- HfNi2 (Fd-3m), on the lattice of YNi2: DFT-LDA largest local magnetic moment (spin contribution) 0.000 μB, VRH Poisson's ratio 0.297, longitudinal sound speed in the polycrystalline material 4.393 km s⁻¹, transverse wave speed c_T in a polycrystalline solid 2.360 km s⁻¹, Debye temperature from elastic wave velocities 324.2 K
- NiCu3 (Pm-3m), on the lattice of PtCu3: vdW-DF-cx largest local magnetic moment (spin contribution) 0.000 μB